WC predicts that GaWCl₆ [F4̄3m] has an E_form of -0.95 eV/atom.

PBEsol+D3(BJ) gives CdRbCO₃F [P6̄m2] an E_form of -1.84 eV/atom.

BEEF-vdW gives vysotskite (palladium sulfide) an E_form of -0.37 eV/atom. In the lab, PdS (P42/m) shows a formation enthalpy of -0.389 eV/atom.

PET-OMat-S (machine-learned potential) gives Sn₂ZrFe₂ [I4/mmm] an E_form of 0.07 eV/atom.

PET-OMat-S (machine-learned potential) gives Ni9ZnSi2 [P4/mmm] an E_form of -0.34 eV/atom.

SevenNet-l3i5 (machine-learned potential) predicts that Al₆ScBAs₈ [P3m1] has an E_form of -0.39 eV/atom.

MS2 gives Pb₂HgSr₄ [R3̄m] (remark: doubtful: it includes the strain energy of another functional's geometry) an E_form of -0.57 eV/atom.

DFT-PBEsol predicts that Ag₂Au₇ [P3̄1m] has an E_form of -0.04 eV/atom.

MACE-MPA-0 (machine-learned potential) predicts that Al₂BiLaO₆ [P3̄m1] has an E_form of -2.66 eV/atom.

DFT-PBEsol gives PbGe₂F₆ [C2/m] an E_form of -2.15 eV/atom.

DFT-HSE06 gives La₆PAs₅ [C2/m] (remark: doubtful: it includes the strain energy of another functional's geometry) an E_form of -1.83 eV/atom.

SCAN predicts that Hg₄Pb₂SSe₅ [P3m1] (remark: doubtful: it includes the strain energy of another functional's geometry) has an E_form of -0.25 eV/atom.

DFT-PBEsol gives Ni₂Pt₂Pd₃Mn₃ [P4mm] an E_form of -0.05 eV/atom.

DFT-r2SCAN gives Pd₆ScSi₂ [P6̄2m] an E_form of -0.62 eV/atom.

rVV10 predicts that MoTa₄Te₁₀ [R3m] has an E_form of -0.22 eV/atom.

DFT-PBEsol gives Bi₃Ba₆Se₂ [I4/mmm] an E_form of -1.16 eV/atom.

MS0 predicts that ZrP₂O₆Cl₂ [P3̄m1] (remark: doubtful: it includes the strain energy of another functional's geometry) has an E_form of -2.46 eV/atom.

optB86b-vdW gives VTiZrN₃ [P3̄m1] (P3̄m1-type order, 0% pairs of dissimilar atoms) (remark: doubtful: it includes the strain energy of another functional's geometry) an E_form of -1.66 eV/atom.

DFT-HSE06 gives AlGa₂Ni₄La [R3̄m] an E_form of -0.53 eV/atom.

mBEEF gives Pd₅Ca [F4̄3m] (remark: doubtful: it includes the strain energy of another functional's geometry) an E_form of -0.36 eV/atom.

PET-OMat-S (machine-learned potential) gives LaYCu4Si4 [Cmmm] an E_form of -0.59 eV/atom.

DFT-r2SCAN predicts that Cu₄Ni₃Ir [Cmm2] has an E_form of 0.07 eV/atom.

DFT-HSE06 predicts that TaScCa₂O₆ [Fm3̄m] has an E_form of -3.23 eV/atom.

DFT-r2SCAN gives Hg₂KPSe₄ [I222] an E_form of -0.43 eV/atom.

mBEEF predicts that IrAgCo₄ [P4/mmm] has an E_form of 0.11 eV/atom.

DFT-r2SCAN gives La3Cu [Cmcm] an E_form of -0.08 eV/atom.

DFT-HSE06 gives MgCdHg2Te4 [P3m1] an E_form of -0.54 eV/atom.

DFT-PBEsol gives CuGaCl4 [I-4] an E_form of -0.95 eV/atom.

DFT-PBEsol predicts that Hf3Nb2C4 [C2/m] has an E_form of -0.88 eV/atom.

PET-OMat-S (machine-learned potential) gives PtCoSe₄ [P1] (remark: doubtful: it includes the strain energy of another functional's geometry) an E_form of -0.33 eV/atom.

DFT-PBEsol gives Tl₂SbBi [F4̄3m] an E_form of 0.20 eV/atom.

LAK gives Nb₂HfTi₃GeSi₂ [Amm2] (remark: doubtful: it includes the strain energy of another functional's geometry) an E_form of -0.68 eV/atom.